r²SCAN+SOC gives Pd9Mg2Zn (space group P-3m1) a mean atomic volume of 15.0 Å^3/atom.